Computed values

We ran r2SCAN meta-GGA on tetragonal TlSr₂Nb₃O₁₀ (P4/mmm) and found that its E(VB) − E(VB−1) is 0.00 eV.
When monoclinic Ba₂NdBiO₆ (C2/m) is calculated with r2SCAN meta-GGA, the E(VB) − E(VB−1) is 0.03 eV.
We ran r2SCAN meta-GGA on matlockite (PbClF) (P4/nmm) and found that its E(VB) − E(VB−1) is 0.00 eV.
We ran r2SCAN meta-GGA on strontium chlorapatite (Sr₅(PO₄)₃Cl) and found that its E(VB) − E(VB−1) is 0.00 eV.
We ran r2SCAN+rVV10 on DyAl3Cl12 (P3112) and found that its E(VB) − E(VB−1) is 0.00 eV.
When triclinic ZnAuF₅ (P1̄) is calculated with r2SCAN meta-GGA, the E(VB) − E(VB−1) is 0.47 eV.
When tetragonal RbTlSnBr₄ (I4mm) is calculated with r2SCAN+rVV10, the E(VB) − E(VB−1) is 2.34 eV.
We ran r2SCAN meta-GGA on triclinic CaHgP₂O₇ (P1̄) and found that its E(VB) − E(VB−1) is 0.01 eV.
We ran r2SCAN+rVV10 on triclinic AlPSe₃S (P1) and found that its E(VB) − E(VB−1) is 0.48 eV.
When rhombohedral Rb₃AgTe₂ (R3̄c) is calculated with r2SCAN+rVV10, the E(VB) − E(VB−1) is 0.00 eV.
We ran r2SCAN+rVV10 on Cs2LaYSe4 (P-3m1) and found that its E(VB) − E(VB−1) is 0.00 eV.
When orthorhombic ordered Sr₀.₅Ca₀.₅H₂ (Pnma) is calculated with r2SCAN meta-GGA, the E(VB) − E(VB−1) is 0.00 eV.